Computed values

We ran AM05 on a neutral Ni vacancy in SrVNiAs2 (I-4m2) (25-atom cell, from the pure elements) (remark: doubtful: it includes the strain energy of another functional's geometry) and found that its ΔEf is 1.12 eV.

We ran DFT (PBEsol) on a neutral vacancy on the C sublattice in Zr4CuC2N (#166) (32-site supercell, all Δμ = 0 relative to the elemental phases) (remark: doubtful: the cells may differ in a second way, such as a distortion that only some of them made, so their differences needn't come from the stated change) and found that its ΔEf is 2.04 eV.

When Ti4Co (#87) is calculated with hybrid DFT (HSE06), the DOS within ~0.2 eV of EF is 0.808 states/eV per atom.

We ran HISS on Bi substituting for Mn in InMnF3 (#2) (sublattice concentration 1/6) (remark: not the ground state) and found that its computed maximum bandgap in the neighbourhood of the Fermi energy is 0.537 eV and its maximum atom-resolved spin moment is 4.440 μB.

When Au3AgSn2 (#63) is calculated with DFT (PBEsol) (remark: without LO-TO splitting), the top zone-centre optical mode is 174 cm-1.

We ran HSE06+D3 on BTeS (#2) and found that its harmonic mean of the directional hole effective masses is 0.467 m0.

When a (100)-oriented surface of Ba4PI5 (#12) (film thickness 10.1 Å) is calculated with hybrid DFT (HSE06), the mean NN distance is 3.329 Å, the slab thickness d between the centres of the outermost atoms is 7.011 Å and the shortest interatomic contact is 3.134 Å.

When a (100)-oriented surface of FeCoPd2 (#139) (film thickness 7.5 Å) is calculated with TASK, the work function Φ is 4.13 eV.